compound & symmetry & case & functional & remark & result \\
\hline
Mo3Pt4Co & Cmm2 & - & rVV10 & - & volume 15.5 Å³/atom \\
GaBAs$_{2}$ & P$\bar{4}$m2 & - & optB88-vdW & - & bulk modulus 84 GPa \\
SrMgPd$_{2}$Cd & I$\bar{4}$m2 & - & HSE06 & without LO-TO splitting & highest zone-center phonon frequency 218 cm-1 \\
OsHBr$_{2}$Cl$_{4}$ & C2/m & -3% biaxial (100) strain at constant perpendicular cell length & LDA & - & net magnetic moment 0.37 μB/atom \\
chalcopyrite CuBSe$_{2}$ & - & under biaxial strain of -0.5% in the (100) plane & GGA-PBEsol & - & calculated band gap 1.32 eV \\
MgGaAlS$_{3}$Se & Cc & - & SOGGA & - & volume 22.2 Å³/atom \\
SbSe$_{2}$ & P6$_{3}$/mmc & - & r²SCAN+D3(BJ) & - & density 6.127 g/cm³; mean distance to the nearest neighbour 2.838 Å; lattice constant a 3.821 Å; lattice constant c 11.99 Å; shortest distance from Sb to another atom 2.838 Å \\
In$_{5}$Ga$_{3}$Se$_{7}$S & P3m1 & under biaxial strain of +0.8% in the (0001) plane & r²SCAN+D3(BJ) & - & energy relative to the unstrained cell 0.965 meV/atom; mean in-plane stress, positive in tension 0.767 GPa \\
C$_{2}$H$_{8}$N$_{4}$O$_{3}$ & P2$_{1}$/c & pressurized to 0.5 GPa & TASK & doubtful & mean electron effective mass 4.31 m_e \\
Sr2Mo2CP2 & C2/m & +2% biaxial strain in the (100) plane & GGA-PBEsol & - & volume 19.9 Å³/atom \\
LuZrSbO6 & P312 & - & TASK & - & mean electron effective mass 0.62 m_e \\
W$_{2}$FePt$_{9}$ & P4/mmm & - & r²SCAN & - & bulk modulus 273 GPa \\